Calculated properties

We ran ωB97M-V//ωB97X-D3(BJ) on the vapor-phase ligand metathesis of HfH2Cl2 with AlH3 giving HfH3Cl and AlH2Cl (remark: not checked against measurements) and found that its enthalpy of reaction at 298 K is 53.5 kJ/mol, its Gibbs free energy of reaction at 100 °C and 1 bar is 49.9 kJ/mol, its Gibbs free energy of reaction at 200 °C and 1 bar is 48.7 kJ/mol, its Gibbs free energy of reaction at 300 °C and 1 bar is 47.4 kJ/mol and its Gibbs free energy of reaction at 400 °C and 1 bar is 46.1 kJ/mol.
We ran r2SCAN-D4//ωB97X-D3(BJ) on MoCl5 + PH3 → Mo(PH2)Cl4 + HCl (gas-phase protonolysis) (remark: the same calculation in ωB97M-V missed its lab check on transition metals' reaction enthalpies) and found that its enthalpy of reaction at 298 K is 20.0 kJ/mol.
When the gas-phase ligand exchange HfI4 + GeH4 → HfHI3 + GeH3I is calculated with PW6B95-D3(BJ)//ωB97X-D3(BJ) (remark: not checked against measurements), the enthalpy of reaction at 298 K is 118.1 kJ/mol.
We ran PW6B95-D3(BJ)//ωB97X-D3(BJ) on the vapor-phase ligand metathesis of Al(C2H5)Cl2 with Zn(C2H5)2 giving Al(C2H5)2Cl and Zn(C2H5)Cl (remark: not checked against measurements) and found that its enthalpy of reaction at 298 K is -6.8 kJ/mol.